Computed values

ordered W0.75Mo0.25Se2 (P-6m2, no. 187), uniaxially strained by +1% along [11-20] | LDA | hole eff. mass (directional harmonic avg.) 0.914 mₑ